Compound  Case  Theory  Remark  Result
amorphous indium gallium oxide with an atomic In:Ga ratio of 1:5  Ga atom (bonded to 4 O; to 5 O without the defect; 2.16 Å from the defect) at an O vacancy (charge 0; the missing O was bonded to 3 Ga; nearest metals Ga at 1.9 Å, Ga at 2.2 Å, Ga at 2.4 Å, Ga at 2.6 Å and Ga at 3.9 Å)  HSE06 on r²SCAN geometries  such values missed their lab check; a learned potential made the glass  quadrupole coupling C_Q of ⁷¹Ga -14.9 MHz
amorphous In-Ga-Zn-O (In:Ga:Zn = 1:2:1)  Ga atom (bonded to 5 O at 1.88 to 2.01 Å), defect-free, quenched sample 5  LAK on r²SCAN geometries  such values missed their lab check; a learned potential made the glass  quadrupole coupling C_Q of ⁷¹Ga 20.1 MHz
amorphous gallium zinc oxide with an atomic Ga:Zn ratio of 1:1  Ga atom (bonded to 4 O; 3.84 Å from the defect) at interstitial H (charge +1; as a hydroxyl; nearest metals Ga at 2.3 Å, Ga at 2.3 Å, Zn at 2.4 Å, Ga at 2.7 Å and Zn at 3.0 Å)  LAK on r²SCAN geometries  such values missed their lab check; a learned potential made the glass; includes a lasting rearrangement of the glass  quadrupole coupling C_Q of ⁷¹Ga 12.1 MHz
amorphous Ga2O3  Ga atom (bonded to 5 O; 3.65 Å from the defect) at an O vacancy holding one H (charge +1; as H on metal; the missing O was bonded to 3 Ga; nearest metals Ga at 1.7 Å, Ga at 1.9 Å, Ga at 2.8 Å, Ga at 2.9 Å and Ga at 3.2 Å)  HSE06 on r²SCAN geometries  such values missed their lab check; a learned potential made the glass  quadrupole coupling C_Q of ⁷¹Ga -14.2 MHz
amorphous In-Ga-Zn-O (In:Ga:Zn = 1:4:1)  Ga atom (bonded to 4 O; 3.36 Å from the defect) at interstitial H (charge -1; as H on metal; nearest metals Ga at 1.7 Å, Zn at 1.9 Å, Ga at 2.5 Å, Ga at 2.6 Å and Ga at 3.2 Å)  HSE06 on r²SCAN geometries  such values missed their lab check; a learned potential made the glass; usually not the lowest form at this charge  quadrupole coupling C_Q of ⁷¹Ga -18.5 MHz
amorphous In-Ga-Zn-O (In:Ga:Zn = 2:1:2)  Ga atom (bonded to 5 O; 3.97 Å from the defect) at interstitial H (charge -1; as H on metal; nearest metals Zn at 1.7 Å, Zn at 1.8 Å, In at 3.0 Å, Ga at 3.0 Å and In at 3.2 Å)  r2SCAN meta-GGA  such values missed their lab check; a learned potential made the glass; usually not the lowest form at this charge; the sign means little, as η is near 1  quadrupole coupling C_Q of ⁷¹Ga -16.5 MHz; field-gradient asymmetry η 0.97
amorphous In-Ga oxide (In:Ga = 2:1)  Ga atom (bonded to 4 O; 3.97 Å from the defect) at an O vacancy holding one H (charge -1; as H on metal; the missing O was bonded to 4 In; nearest metals In at 2.0 Å, In at 2.2 Å, In at 2.4 Å, In at 2.6 Å and Ga at 3.4 Å)  r2SCAN meta-GGA  such values missed their lab check; a learned potential made the glass; it may ionize in a larger cell; metals trap two of the electrons, and in HSE06 such forms are almost never as stable as charge +1; includes a lasting rearrangement of the glass  quadrupole coupling C_Q of ⁷¹Ga -26.5 MHz; field-gradient asymmetry η 0.63
amorphous gallium zinc oxide with an atomic Ga:Zn ratio of 5:1  Ga atom (bonded to 4 O at 1.82 to 1.85 Å), defect-free, quenched sample 4  LAK on r²SCAN geometries  such values missed their lab check; a learned potential made the glass; the sign means little, as η is near 1  quadrupole coupling C_Q of ⁷¹Ga 7.2 MHz